Compound, Symmetry, System, Theory, Remark, Result
α-quartz SiO2, P3221, "Li_i–C_Si pair, energetically preferred configuration in each charge state", r2SCAN, not checked against measurements, transition level above valence band (0/-1) 4.88 eV; pressure coefficient of the transition level's height above the valence band (0/-1) 137 meV/GPa; pressure coefficient of the transition level's depth below the conduction band (0/-1) -44 meV/GPa
gaseous InMe2(NHMe), -, name: dimethyl(methylamido)indium, G0W0@ωB97X-D3(BJ)//ωB97X-D3(BJ), -, "binding energy of occupied level 1 (counted from the highest, with levels of like energy grouped) 8.2 eV"
amorphous In-Ga-Zn oxide (In:Ga:Zn = 2:1:1), -, "O atom (bonded to 3 In and 1 Zn; 3.15 Å from the defect) at an O vacancy with one H 2.6 Å away (charge -1; as H on metal; the missing O was bonded to 2 In and 2 Zn; the metals nearest to the vacant site are Zn at 1.6 Å, In at 1.9 Å, In at 2.1 Å, Zn at 2.5 Å and Zn at 3.5 Å)", HSE06 on r2SCAN geometries, "such values missed their lab check; a learned potential made the glass; metals trap two of the electrons, and in HSE06 such forms are almost never as stable as charge +1", quadrupole coupling C_Q of ¹⁷O 1.46 MHz
"Si(111), with one H on each top Si atom", -, "band of the rock of CH3 bonded to Si (the higher in wavenumber of 2 such; 3 modes per cell) at the reacting site after the step Si-H* + SiMe3(NMe2) → Si-SiMe3* + HNMe2, 1.2 nm² cell", rev-vdW-DF2, not checked against measurements; the product may have lower forms, "infrared intensity (per cell, field normal to the surface) 62 km/mol"